Compound; Symmetry; Case; Method; Remark; Result
Ru(0001) surface step CH3CH2I(a) → CH3CHI(a) + H(a) (1.9 MeCp/nm² preadsorbed); -; 1.59 nm² cell; RPBE//rev-vdW-DF2; "not checked against measurements; an adsorbed state may be short-lived"; energy of reaction with all species adsorbed separately 1.62 eV
a-InGaZnO4 model prepared by cooling at 270 K/ps; -; "Ga atom (bonded to 4 O; 3.21 Å from the defect) at an O vacancy with one H 3.6 Å away (charge -1; as H on metal; the missing O was bonded to 2 In and 1 Ga; the metals nearest to the vacant site are Zn at 1.5 Å, In at 1.9 Å, Zn at 2.1 Å, Zn at 2.6 Å and Ga at 3.0 Å)"; LAK on r2SCAN geometries; "such values missed their lab check; a learned potential made the glass; metals trap two of the electrons, and in HSE06 such forms are almost never as stable as charge +1; includes a lasting rearrangement of the glass"; ⁷¹Ga C_Q 20.6 MHz
wurtzite GaN; P63mc; Li on Ga's site next to Si on Ga's site, charge -1, atom: Li with 4 N at 2.01 to 2.13 Å, part of the defect; DFT-r2SCAN; -; ground-state Bader charge of Li 0.84 e
hexagonal La2O3; P-3m1; Fe on La's site, net spin 4 μB at charge -1 and 3 μB at charge -2; DD-r2SCAN; "it has rearranged away from the named sites; a real capture probably passes through an excited state; one vibration describes it poorly; from an extrapolated curve; such barriers missed their lab check, and real ones can be far lower"; "classical activation energy for electron capture at charge -1, from the CC diagram 0.13 eV; nonradiative electron capture barrier in the Marcus approximation, charge state -1 before capture 0.07 eV"